Calculations on YRuSb (Pnma) with r²SCAN yield an intraband plasma frequency of 1.85 eV, a r.m.s. Fermi speed of 2.66 ×10⁵ m/s, a ρ·λ of 42.0 ×10⁻¹⁶ Ω m², a plasma frequency along the direction where it is lowest of 1.57 eV, a max. plasma freq. of 2.08 eV and a ρλ product along the best axis of 32.2 ×10⁻¹⁶ Ω m².

Calculations on C6H4F8N2P4 (P-1) with r²SCAN+rVV10 yield a mean Bader basin volume V_Bader of C of 10.3 Å^3, a mean Bader basin volume V_Bader of H of 6.1 Å^3, a mean Bader basin volume V_Bader of P of 16.5 Å^3, a mean Bader basin volume V_Bader of N of 13.3 Å^3 and a mean Bader basin volume V_Bader of F of 16.0 Å^3.

With r²SCAN+rVV10 shifted to the HSE06 gap, we obtain for Cs4HTeCl (I4mm) a photon energy at which the direct absorption coefficient reaches 1 μm⁻¹ of 2.80 eV, a computed absorption onset relative to the band gap of 0.04 eV, a photon energy at which the direct absorption coefficient reaches 10 μm⁻¹ of 3.72 eV, an α at 589 nm (direct transitions only) of 0.00 per μm and a η_max of an ideal 0.5 μm thick solar cell (direct transitions only) of 6.7 %.

Calculations on RbAcSiS4 (P21/m) with r²SCAN+rVV10 shifted to the HSE06 gap yield a n(0) of 2.11, a high-frequency dielectric constant of 4.44, a 589 nm refractive index of 2.18, a long-wavelength birefringence of 0.057, a Δn at 589 nm of 0.067 and an Abbe number V_d of 23.